compound, symmetry, method, remark, mixing energy relative to AlNbO4 and AlTaO4 in the Cmmm structure [meV/atom]
orthorhombic ordered AlTa0.75Nb0.25O4, Immm, PBE, doubtful: it includes the strain energy of another functional's geometry, -0.113
orthorhombic ordered AlTa0.25Nb0.75O4, Immm, PBE, doubtful: it includes the strain energy of another functional's geometry, -0.097